Simulation summary

compound, system, theory, remark, result
"indium zinc oxide (amorphous, 5 In per 1 Zn)", "Zn atom (bonded to 4 O; to 5 O without the defect; 3.29 Å from the defect) at interstitial H (charge -1; as H on metal; nearest metals In at 1.8 Å, Zn at 1.9 Å, In at 2.8 Å, Zn at 2.9 Å and In at 2.9 Å)", DFT-r2SCAN, "not checked against measurements; a learned potential made the glass; usually not the lowest form at this charge; without the cell's charged background, about 0.2 eV higher per unit of positive charge; with the core hole its sign may differ", initial-state Zn 1s binding-energy shift (relative to its element's mean in the defect-free film) 0.01 eV; initial-state Zn 1s binding-energy shift (relative to the same atom without the defect) -0.07 eV
amorphous In-Zn oxide (In:Zn = 1:1), "Zn atom (bonded to 4 O; 2.72 Å from the defect) at interstitial H (charge -1; as a hydroxyl; nearest metals Zn at 2.5 Å, Zn at 2.7 Å, In at 2.8 Å, In at 2.8 Å and In at 3.0 Å)", DFT-r2SCAN, "not checked against measurements; a learned potential made the glass; it may ionize in a larger cell; metals trap two of the electrons, and in HSE06 such forms are almost never as stable as charge +1; without the cell's charged background, about 0.2 eV higher per unit of positive charge; with the core hole its sign may differ", initial-state Zn 1s binding-energy shift (relative to its element's mean in the defect-free film) 0.49 eV; initial-state Zn 1s binding-energy shift (relative to the same atom without the defect) 0.20 eV
amorphous InGaZnO_x (In/Ga/Zn molar ratio 1/1/4), "Zn atom (bonded to 4 O; 3.72 Å from the defect) at interstitial H (charge -1; as a hydroxyl; nearest metals Zn at 2.3 Å, Zn at 2.7 Å, Zn at 2.7 Å, Ga at 2.8 Å and In at 2.8 Å)", DFT-r2SCAN, "not checked against measurements; a learned potential made the glass; metals trap two of the electrons, and in HSE06 such forms are almost never as stable as charge +1; includes a lasting rearrangement of the glass; without the cell's charged background, about 0.2 eV higher per unit of positive charge; with the core hole its sign may differ", initial-state Zn 1s binding-energy shift (relative to its element's mean in the defect-free film) -0.07 eV; initial-state Zn 1s binding-energy shift (relative to the same atom without the defect) -0.10 eV
"gallium zinc oxide (amorphous, 1 Ga per 5 Zn)", "Zn atom (bonded to 4 O; 3.79 Å from the defect) at an O vacancy (charge 0; the missing O was bonded to 4 Zn; nearest metals Zn at 1.6 Å, Zn at 1.7 Å, Zn at 1.7 Å, Zn at 2.0 Å and Zn at 3.1 Å)", DFT-r2SCAN, not checked against measurements; a learned potential made the glass; with the core hole its sign may differ, initial-state Zn 1s binding-energy shift (relative to its element's mean in the defect-free film) 0.22 eV; initial-state Zn 1s binding-energy shift (relative to the same atom without the defect) 0.05 eV
amorphous In-Ga-Zn oxide (In:Ga:Zn = 1:2:1), "Zn atom (bonded to 4 O; 3.35 Å from the defect) at interstitial H (charge -1; as H on metal; nearest metals Ga at 1.6 Å, Ga at 2.7 Å, Ga at 2.9 Å, Zn at 3.2 Å and Zn at 3.4 Å)", DFT-r2SCAN, "not checked against measurements; a learned potential made the glass; usually not the lowest form at this charge; without the cell's charged background, about 0.2 eV higher per unit of positive charge; with the core hole its sign may differ", initial-state Zn 1s binding-energy shift (relative to its element's mean in the defect-free film) -0.12 eV; initial-state Zn 1s binding-energy shift (relative to the same atom without the defect) -0.12 eV
amorphous In-Zn oxide (In:Zn = 1:2), "Zn atom (bonded to 4 O; 3.71 Å from the defect) at an O vacancy holding one H (charge +1; as H on metal; the missing O was bonded to 4 Zn; nearest metals Zn at 1.9 Å, Zn at 1.9 Å, Zn at 2.0 Å, Zn at 2.5 Å and Zn at 3.5 Å)", DFT-r2SCAN, "not checked against measurements; a learned potential made the glass; without the cell's charged background, about 0.2 eV higher per unit of positive charge; with the core hole its sign may differ", initial-state Zn 1s binding-energy shift (relative to its element's mean in the defect-free film) 0.48 eV; initial-state Zn 1s binding-energy shift (relative to the same atom without the defect) 0.10 eV
"gallium zinc oxide (amorphous, 1 Ga per 2 Zn)", "Zn atom (bonded to 4 O; 2.34 Å from the defect) at interstitial H (charge +1; as a hydroxyl; nearest metals Zn at 2.3 Å, Zn at 2.4 Å, Ga at 2.6 Å, Zn at 2.7 Å and Zn at 3.1 Å)", DFT-r2SCAN, "not checked against measurements; a learned potential made the glass; includes a lasting rearrangement of the glass; without the cell's charged background, about 0.2 eV higher per unit of positive charge; with the core hole its sign may differ", initial-state Zn 1s binding-energy shift (relative to its element's mean in the defect-free film) -0.36 eV; initial-state Zn 1s binding-energy shift (relative to the same atom without the defect) -0.17 eV
amorphous InGaZnO_x (In/Ga/Zn molar ratio 5/1/3), "Zn atom (bonded to 4 O; 3.45 Å from the defect) at an O vacancy (charge 0; the missing O was bonded to 1 In, 1 Ga and 1 Zn; nearest metals Ga at 1.4 Å, Zn at 1.6 Å, In at 2.1 Å, Zn at 3.3 Å and Zn at 3.4 Å)", DFT-r2SCAN, not checked against measurements; a learned potential made the glass; with the core hole its sign may differ, initial-state Zn 1s binding-energy shift (relative to its element's mean in the defect-free film) 0.26 eV; initial-state Zn 1s binding-energy shift (relative to the same atom without the defect) -0.12 eV
amorphous InGaZnO_x (In/Ga/Zn molar ratio 5/1/6), "Zn atom (bonded to 4 O; 3.57 Å from the defect) at interstitial H (charge -1; as H on metal; nearest metals Zn at 1.7 Å, Zn at 1.8 Å, Zn at 2.9 Å, Zn at 2.9 Å and In at 3.1 Å)", DFT-r2SCAN, "not checked against measurements; a learned potential made the glass; usually not the lowest form at this charge; without the cell's charged background, about 0.2 eV higher per unit of positive charge; with the core hole its sign may differ", initial-state Zn 1s binding-energy shift (relative to its element's mean in the defect-free film) -0.05 eV; initial-state Zn 1s binding-energy shift (relative to the same atom without the defect) -0.01 eV
"gallium zinc oxide (amorphous, 1 Ga per 1 Zn)", "Zn atom (bonded to 4 O; 3.85 Å from the defect) at an O vacancy holding two H (charge 0; as two H on metals; the missing O was bonded to 2 Ga and 1 Zn; nearest metals Ga at 1.8 Å, Ga at 2.1 Å, Zn at 2.1 Å, Ga at 3.5 Å and Zn at 3.7 Å)", DFT-r2SCAN, not checked against measurements; a learned potential made the glass; with the core hole its sign may differ, initial-state Zn 1s binding-energy shift (relative to its element's mean in the defect-free film) -0.33 eV; initial-state Zn 1s binding-energy shift (relative to the same atom without the defect) -0.05 eV
amorphous InGaZnO_x (In/Ga/Zn molar ratio 2/1/1), "Zn atom (bonded to 4 O; 3.36 Å from the defect) at an O vacancy with one H 2.1 Å away (charge -1; as H on metal; the missing O was bonded to 2 Ga and 1 Zn; the metals nearest to the vacant site are Ga at 1.6 Å, Zn at 1.9 Å, Ga at 1.9 Å, Ga at 2.7 Å and Zn at 3.4 Å)", DFT-r2SCAN, "not checked against measurements; a learned potential made the glass; it may ionize in a larger cell; metals trap two of the electrons, and in HSE06 such forms are almost never as stable as charge +1; without the cell's charged background, about 0.2 eV higher per unit of positive charge; with the core hole its sign may differ", initial-state Zn 1s binding-energy shift (relative to its element's mean in the defect-free film) 0.20 eV; initial-state Zn 1s binding-energy shift (relative to the same atom without the defect) 0.01 eV
amorphous InGaZnO_x (In/Ga/Zn molar ratio 2/1/3), "Zn atom (neighbours O at 1.97, 1.97, 1.98 and 2.11 Å; nearest metal Ga at 2.95 Å), defect-free, melt-quenched sample 3", DFT-r2SCAN, not checked against measurements; a learned potential made the glass, initial-state Zn 1s binding-energy shift (relative to its element's mean in the defect-free film) -0.06 eV